Calculated properties

Formula	Case	Functional	Remark	Result
transition state of the gas-phase reaction MoO2Br2 + Si(OH)(NH2)3 → MoO(OSi(NH2)3)(OH)Br2	singlet path; second reactant: a molecular model of a silanol on nitride; surface modeled: silicon nitride	ωB97X-D3(BJ)	another of the model's groups binds in the highest saddle, which may lie too low	magnitude of ν_imag 1028 1/cm; d(Mo–N) of the additional bond between the reactants 2.20 Å; order of the additional molybdenum-nitrogen bond between the two reacting species from Mayer analysis 0.62; Σq_Hirshfeld (atoms of reactant 1) -0.06 e
transition state of the gas-phase silylation NiCp2 + SiH4 → Ni(SiH3)Cp + CpH	triplet pathway	ωB97X-D3(BJ)	-	magnitude of ν_imag 1354 1/cm; d(Ni–H) of the additional bond between the reactants 1.81 Å; order of the additional nickel-hydrogen bond between the two reacting species from Mayer analysis 0.22; Σq_Hirshfeld (atoms of reactant 1) 0.10 e; Nα − Nβ on the first reactant fragment 1.90
the transition state of the gas-phase abstraction ZrF4 + H → ZrF3 + HF	doublet path	ωB97X-D3(BJ)	-	magnitude of ν_imag 728 1/cm; d(Zr–H) of the additional bond between the reactants 2.09 Å; order of the additional zirconium-hydrogen bond between the two reacting species from Mayer analysis 0.53; Σq_Hirshfeld (atoms of reactant 1) -0.09 e; Nα − Nβ on the first reactant fragment 0.74
activated complex through which SiF4 and Al(CH3)2Cl exchange ligands in the gas phase to form SiClF3 and Al(CH3)2F	reaction step 1 of 2 on the singlet potential energy surface	ωB97X-D3(BJ)	-	magnitude of ν_imag 86 1/cm; Σq_Hirshfeld (atoms of reactant 1) -0.13 e